When the (11-20) surface of AuSbTe2 [R3m] (8.3 Å film) is calculated with GGA-PBE, the work function is 5.00 eV.
We ran r2SCAN meta-GGA on the PdNiSi(10-10) surface [P-62m] (t_film = 10.6 Å) and found that its work function is 4.74 eV.
When the tantalum phosphide(11-20) surface [P-6m2] (t_film = 8.2 Å) is calculated with DFT-LDA, the work function is 4.47 eV.
When a (110) film of vanadium (thickness of about 11 Å, with substitution of the outermost V by W) is calculated with DFT-LDA, the work function is 5.29 eV.
We ran GGA-PBEsol on the ordered PdSn0.5Ge0.5(100) surface [Pmn2_1] (t_film = 7.1 Å) and found that its work function is 4.44 eV.
We ran DFT-LDA on the (111) surface of RuGe2 [Fm-3m] (16.9 Å film) and found that its work function is 4.80 eV.
When the RuAuGe2(100) surface [Pmn2_1] (t_film = 3.7 Å) is calculated with GGA-PBEsol, the work function is 4.67 eV.
We ran r2SCAN meta-GGA on the silicon carbide(11-20) surface [R3m] (t_film = 4.6 Å) and found that its work function is 5.11 eV. Measurements on SiC (phase not stated) find a work function of 3.5 eV (apparent (Richardson) work function, thermionic emission).
When a sheet of NbMo2S6 [Cm] (number of layers: 1) is calculated with DFT-LDA, the work function is 6.12 eV.
When the (100) surface of MgGaN [P4/nmm] (4.8 Å film) is calculated with GGA-PBE (remark: doubtful), the work function is 4.09 eV.
When the PtPdSi2(010) surface [Pmc2_1] (t_film = 6.0 Å) is calculated with GGA-PBE, the work function is 4.96 eV.
When the (001) surface of MnP-type NiSi [Pnma] (5.6 Å film) is calculated with GGA-PBEsol, the work function is 4.40 eV. In the lab, NiSi (Pnma) shows a work function of 4.84 eV.
We ran GGA-PBEsol on the (111) surface of PdSb2 [Pa-3] (7.5 Å film) and found that its work function is 4.25 eV.
We ran GGA-PBE on the tungsten mononitride(10-10) surface [P6_3mc] (t_film = 10.1 Å) and found that its work function is 4.84 eV. Measurements on WN (phase not stated) find a work function of 5 eV.
We ran GGA-PBEsol on the LuZr(010) surface [Cm] (t_film = 8.2 Å) and found that its work function is 3.11 eV.
We ran r2SCAN meta-GGA on the (100) surface of MgZnO2 [Cmmm] (3.9 Å film) and found that its work function is 5.66 eV.
When a sheet of ZrSnS2Te2 is calculated with WC (remark: doubtful), the work function is 5.40 eV.
When a neutral Ga vacancy in a sheet of InGaSe2 (32-atom cell) is calculated with TPSS, the work function is 5.73 eV.
When the (110) surface of MnRh [Pm-3m] (12.7 Å film) is calculated with PW91, the work function is 4.21 eV.
We ran GGA-PBE on the D019 Ni3Sn(0001) surface (t_film = 8.4 Å) and found that its work function is 4.52 eV.
We ran WC on the C54 titanium disilicide(001) surface (t_film = 10.7 Å) and found that its work function is 3.79 eV. In the lab, TiSi2 (Fddd) shows a work function of 4 eV (approximate mid-value of reported values).
We ran GGA-PBEsol on a (110) film of Li2AgPb (ca. 9 Å thick) and found that its work function is 4.03 eV.
When the Ba3Al3SiGe2(10-10) surface [R32] (t_film = 6.6 Å) is calculated with GGA-PBE, the work function is 3.18 eV.
When the (100) surface of PtPdSi [C2/m] (13.1 Å film) is calculated with r2SCAN meta-GGA, the work function is 4.76 eV.